Ge3N4, film, in (0001) orientation,, roughly 8 Å in thickness, outermost N sites occupied by As by HSE06 hybrid DFT → computed Eg 2.0 eV
ZnHgCdS3 (space group P21), (1 0 0) facet, film 6.0 angstroms in thickness by r2SCAN meta-GGA → computed Eg 2.4 eV
ordered Mg0.5Zn0.5Te (space group Pnma) by HSE06 hybrid DFT → computed Eg 2.6 eV
La2SnO, (001) film, about 9 Å thick (on the ordered crystal's own axes), with Lu for the outermost La by HISS → computed Eg 0.0 eV
Pd5PtGeSi2 (space group Amm2), (0 1 0) facet, film 5.6 angstroms in thickness by r2SCAN meta-GGA → computed Eg 0.0 eV
RbK3Na2As2 (space group P3m1), (11-20) surface, 5.3 Å film by HSE06 hybrid DFT → computed Eg 0.6 eV
TaIrRh (space group P63/mmc), (10-10) surface, 11.4 Å film by HSE06 hybrid DFT → computed Eg 0.0 eV
La3IrNi2Sn3 (space group P-62m), (10-10) surface, 12.8 Å film by BEEF-vdW → computed Eg 0.0 eV
LaK3F6 (space group C2/m) by r2SCAN+SOC → computed Eg 6.6 eV
Cs2CaCd2S4 (space group C2/m), (010) surface, 4.2 Å film by MS1 → computed Eg 2.3 eV
SnAg5Sc6 (space group Immm) by HSE06 hybrid DFT → computed Eg 0.0 eV
Ag2AlInSe4 (space group C2) by HSE06 hybrid DFT → computed Eg 1.6 eV
Cu8Pd (space group I4/mmm), (1 0 0) facet, film 11.5 angstroms in thickness by HISS → computed Eg 0.0 eV
SnO2 (space group P-3m1), nanosheet, 2-layer slab by HSE06@PBE → computed Eg 4.0 eV [observed: SnO2 (phase not stated): band gap 3.5 eV (approximate value, undoped n-type)]
ordered Hf0.25Zr0.75Se3 (space group Cm) by HSE06+D3 → computed Eg 1.2 eV
CdBr2 (space group P63mc), nanosheet, 1-layer by evGW0@PBEsol → computed Eg 6.0 eV [observed: bulk CdBr2 (R-3m): band gap 4.5 eV]